Simulation summary

According to transition-state theory on r2SCAN+rVV10, one Ar atom in amorphous Na2Si2O5 (at one cell's bottleneck, in a ring of 4 Na, 3 Si and 7 O atoms, centred 0.98 Å from the nearest atom of the undisturbed glass, closest contact Ar to O 2.71 Å) (remark: not checked against measurements; a learned potential made the glass; bonds of the glass change; uncertain by an order of magnitude or more; a real film may be far more permeable) has a log₁₀[P/(mol m⁻¹ s⁻¹ Pa⁻¹)] (that cell, dilute gas, 25 °C) of -41.5, a log₁₀[P/(mol m⁻¹ s⁻¹ Pa⁻¹)] (that cell, dilute gas, 200 °C) of -31.3 and a log₁₀[P/(mol m⁻¹ s⁻¹ Pa⁻¹)] (that cell, dilute gas, 400 °C) of -26.1.
According to transition-state theory on PBE0-D3(BJ) on r2SCAN+rVV10 geometries, one N2 molecule in amorphous Zr2Al2O7 (remark: not checked against measurements; a learned potential made the glass; for the intact gas, which may also react with the glass; uncertain by an order of magnitude or more; a real film may be far more permeable; in some cells the gas is partly an ion, which semilocal DFT favours, or one of the path's saddles is unconfirmed, so the barrier may be too low, or a lower path may be missing, or the barrier is only a lower bound for its path) has a base-10 logarithm of the dilute-gas permeability P in mol/(m s Pa) at 25 °C, median across 5 cells of -103.1, a base-10 logarithm of the dilute-gas permeability P in mol/(m s Pa) at 200 °C, median across 5 cells of -70.8 and a base-10 logarithm of the dilute-gas permeability P in mol/(m s Pa) at 400 °C, median across 5 cells of -54.4.
At the transition-state theory on PBE0-D3(BJ) on r2SCAN+rVV10 geometries level, one H2 molecule in non-crystalline SnO2 (remark: not checked against measurements; a learned potential made the glass; for the intact gas, which may also react with the glass; uncertain by an order of magnitude or more; a real film may be far more permeable; in some cells a lower path may be missing) shows a base-10 logarithm of the dilute-gas permeability P in mol/(m s Pa) at 25 °C, median across 5 cells of -49.0, a base-10 logarithm of the dilute-gas permeability P in mol/(m s Pa) at 200 °C, median across 5 cells of -36.0 and a base-10 logarithm of the dilute-gas permeability P in mol/(m s Pa) at 400 °C, median across 5 cells of -29.5.
According to transition-state theory on r2SCAN+rVV10, one Xe atom in non-crystalline TiSi2O6 (at one cell's bottleneck, in a ring of 4 Ti, 4 Si and 8 O atoms, centred 1.75 Å from the nearest atom of the undisturbed glass, closest contact Xe to O 2.91 Å) (remark: not checked against measurements; a learned potential made the glass; bonds of the glass change; uncertain by an order of magnitude or more; a real film may be far more permeable) has a log₁₀[P/(mol m⁻¹ s⁻¹ Pa⁻¹)] (that cell, dilute gas, 25 °C) of -60.7, a log₁₀[P/(mol m⁻¹ s⁻¹ Pa⁻¹)] (that cell, dilute gas, 200 °C) of -43.6, a log₁₀[P/(mol m⁻¹ s⁻¹ Pa⁻¹)] (that cell, dilute gas, 400 °C) of -35.0 and a log₁₀[P/(mol m⁻¹ s⁻¹ Pa⁻¹)] (that cell, dilute gas, 900 °C) of -26.2.
At the transition-state theory on PBE0-D3(BJ) on r2SCAN+rVV10 geometries level, one NO molecule in organosilica glass (SiCOH) with equimolar CH3 and Si (model composition Si22C22O33H66) (remark: not checked against measurements; the glass is a bond-switching model; the search can miss sites where the gas takes an electron or reacts; uncertain by an order of magnitude or more; a real film may be far more permeable; in some cells the gas only turns or shifts at the saddle, or the barrier is only a lower bound for its path, or a lower path may be missing, or what the saddle joins is unconfirmed, or the top is approximate, as no saddle converged, or one of the path's saddles is unconfirmed, so the barrier may be too low) shows a base-10 logarithm of the dilute-gas permeability P in mol/(m s Pa) at 25 °C, median across 5 cells of -18.7, a base-10 logarithm of the dilute-gas permeability P in mol/(m s Pa) at 200 °C, median across 5 cells of -17.2 and a base-10 logarithm of the dilute-gas permeability P in mol/(m s Pa) at 400 °C, median across 5 cells of -16.4.
According to transition-state theory on r2SCAN+rVV10, one N2 molecule in borosilicate glass (Si30B8O72 model, Si:B = 15:4) (at one cell's bottleneck, in a ring of 8 Si, 2 B and 10 O atoms, centred 1.86 Å from the nearest atom of the undisturbed glass, closest contact N to O 2.54 Å) (remark: not checked against measurements; the glass is a bond-switching model; uncertain by an order of magnitude or more; a real film may be far more permeable) has a log₁₀[P/(mol m⁻¹ s⁻¹ Pa⁻¹)] (that cell, dilute gas, 200 °C) of -26.9, a log₁₀[P/(mol m⁻¹ s⁻¹ Pa⁻¹)] (that cell, dilute gas, 400 °C) of -23.3 and a log₁₀[P/(mol m⁻¹ s⁻¹ Pa⁻¹)] (that cell, dilute gas, 900 °C) of -19.5.
At the transition-state theory on r2SCAN+rVV10 level, one Ne atom in non-crystalline Y2Si2O7 (at one cell's bottleneck, in a ring of 3 Y, 1 Si and 4 O atoms, centred 1.74 Å from the nearest atom of the undisturbed glass, closest contact Ne to O 2.27 Å) (remark: not checked against measurements; a learned potential made the glass; bonds of the glass change; uncertain by an order of magnitude or more; a real film may be far more permeable) shows a log₁₀[P/(mol m⁻¹ s⁻¹ Pa⁻¹)] (that cell, dilute gas, 25 °C) of -40.6, a log₁₀[P/(mol m⁻¹ s⁻¹ Pa⁻¹)] (that cell, dilute gas, 200 °C) of -30.8, a log₁₀[P/(mol m⁻¹ s⁻¹ Pa⁻¹)] (that cell, dilute gas, 400 °C) of -25.8 and a log₁₀[P/(mol m⁻¹ s⁻¹ Pa⁻¹)] (that cell, dilute gas, 900 °C) of -20.8.
According to transition-state theory on r2SCAN+rVV10, one triplet O2 molecule in non-crystalline MgSiO3 (at one cell's bottleneck, in a ring of 1 Mg, 4 Si and 5 O atoms, centred 1.8 Å from the nearest atom of the undisturbed glass, closest contact O to Mg 2.14 Å) (remark: not checked against measurements; a learned potential made the glass; the search can miss sites where the gas takes an electron or reacts; a lower path may be missing; uncertain by an order of magnitude or more; a real film may be far more permeable) has a log₁₀[P/(mol m⁻¹ s⁻¹ Pa⁻¹)] (that cell, dilute gas, 25 °C) of -63.8, a log₁₀[P/(mol m⁻¹ s⁻¹ Pa⁻¹)] (that cell, dilute gas, 200 °C) of -46.2, a log₁₀[P/(mol m⁻¹ s⁻¹ Pa⁻¹)] (that cell, dilute gas, 400 °C) of -37.2 and a log₁₀[P/(mol m⁻¹ s⁻¹ Pa⁻¹)] (that cell, dilute gas, 900 °C) of -28.0.
According to transition-state theory on r2SCAN+rVV10, one HCl molecule in low-k organosilicate glass (SiCOH) with a 1:3 CH3:Si ratio (Si30C10O55H30 supercell) (at the bottleneck of one simulation cell, centered 1.07 Å from the nearest atom of the unperturbed glass, shortest guest–host contact H···O 1.76 Å) (remark: not checked against measurements; the glass is a bond-switching model; one of the path's saddles is unconfirmed, so the barrier may be too low; the top is approximate, as no saddle converged; uncertain by an order of magnitude or more; a real film may be far more permeable) has a log₁₀[P/(mol m⁻¹ s⁻¹ Pa⁻¹)] (that cell, dilute gas, 200 °C) of -18.2 and a log₁₀[P/(mol m⁻¹ s⁻¹ Pa⁻¹)] (that cell, dilute gas, 400 °C) of -17.2.
At the transition-state theory on PBE0-D3(BJ) on r2SCAN+rVV10 geometries level, one H2O molecule in non-crystalline GeO2 (remark: not checked against measurements; a learned potential made the glass; uncertain by an order of magnitude or more; a real film may be far more permeable; in some cells what the saddle joins is unconfirmed, or one of the path's saddles is unconfirmed, so the barrier may be too low, or a lower path may be missing, or the gas only turns or shifts at the saddle) shows a base-10 logarithm of the dilute-gas permeability P in mol/(m s Pa) at 200 °C, median across 5 cells of -16.0 and a base-10 logarithm of the dilute-gas permeability P in mol/(m s Pa) at 400 °C, median across 5 cells of -15.7.
At the transition-state theory on PBE0-D3(BJ) on r2SCAN+rVV10 geometries level, one triplet O2 molecule in non-crystalline GeSe2 (remark: not checked against measurements; a learned potential made the glass; the search can miss sites where the gas takes an electron or reacts; uncertain by an order of magnitude or more; a real film may be far more permeable; in some cells the top is approximate, as no saddle converged) shows a base-10 logarithm of the dilute-gas permeability P in mol/(m s Pa) at 25 °C, median across 5 cells of -24.0, a base-10 logarithm of the dilute-gas permeability P in mol/(m s Pa) at 200 °C, median across 5 cells of -20.5 and a base-10 logarithm of the dilute-gas permeability P in mol/(m s Pa) at 400 °C, median across 5 cells of -18.7.
According to transition-state theory on r2SCAN+rVV10, one Kr atom in non-crystalline Sc2O3 (at one cell's bottleneck, in a ring of 5 Sc and 5 O atoms, centred 1.16 Å from the nearest atom of the undisturbed glass, closest contact Kr to O 2.52 Å) (remark: not checked against measurements; a learned potential made the glass; bonds of the glass change; a lower path may be missing; uncertain by an order of magnitude or more; a real film may be far more permeable) has a log₁₀[P/(mol m⁻¹ s⁻¹ Pa⁻¹)] (that cell, dilute gas, 25 °C) of -103.0, a log₁₀[P/(mol m⁻¹ s⁻¹ Pa⁻¹)] (that cell, dilute gas, 200 °C) of -70.3 and a log₁₀[P/(mol m⁻¹ s⁻¹ Pa⁻¹)] (that cell, dilute gas, 400 °C) of -53.8.
At the transition-state theory on r2SCAN+rVV10 level, one HF molecule in amorphous As2Se3 (remark: not checked against measurements; a learned potential made the glass; may hold only below about 10^3 Pa; uncertain by an order of magnitude or more; a real film may be far more permeable; in some cells a lower path may be missing, or the gas only turns or shifts at the saddle) shows a base-10 logarithm of the dilute-gas permeability P in mol/(m s Pa) at 25 °C, median across 5 cells of -19.2.
At the transition-state theory on r2SCAN+rVV10 level, one HCl molecule in non-crystalline GeS2 (at the bottleneck of one simulation cell, centered 2.37 Å from the nearest atom of the unperturbed glass, shortest guest–host contact H···S 2.01 Å) (remark: not checked against measurements; a learned potential made the glass; for the intact gas, which may also react with the glass; uncertain by an order of magnitude or more; a real film may be far more permeable) shows a log₁₀[P/(mol m⁻¹ s⁻¹ Pa⁻¹)] (that cell, dilute gas, 200 °C) of -19.2 and a log₁₀[P/(mol m⁻¹ s⁻¹ Pa⁻¹)] (that cell, dilute gas, 400 °C) of -18.0.
At the transition-state theory on r2SCAN+rVV10 level, one Ne atom in non-crystalline La2Si2O7 (remark: not checked against measurements; a learned potential made the glass; uncertain by an order of magnitude or more; a real film may be far more permeable; in some cells the energy may include a settling of the glass, or the top is approximate, as no saddle converged, or the gas only turns or shifts at the saddle) shows a base-10 logarithm of the dilute-gas permeability P in mol/(m s Pa) at 25 °C, median across 5 cells of -37.5, a base-10 logarithm of the dilute-gas permeability P in mol/(m s Pa) at 200 °C, median across 5 cells of -28.7, a base-10 logarithm of the dilute-gas permeability P in mol/(m s Pa) at 400 °C, median across 5 cells of -24.2 and a base-10 logarithm of the dilute-gas permeability P in mol/(m s Pa) at 900 °C, median across 5 cells of -19.8.
According to transition-state theory on rev-vdW-DF2 on r2SCAN+rVV10 geometries, one Cl2 molecule in a-SiO2 (normal density, bond-switching model) (remark: not checked against measurements; the glass is a bond-switching model; uncertain by an order of magnitude or more; a real film may be far more permeable) has a base-10 logarithm of the dilute-gas permeability P in mol/(m s Pa) at 200 °C, median across 5 cells of -33.8, a base-10 logarithm of the dilute-gas permeability P in mol/(m s Pa) at 400 °C, median across 5 cells of -28.5 and a base-10 logarithm of the dilute-gas permeability P in mol/(m s Pa) at 900 °C, median across 5 cells of -23.0.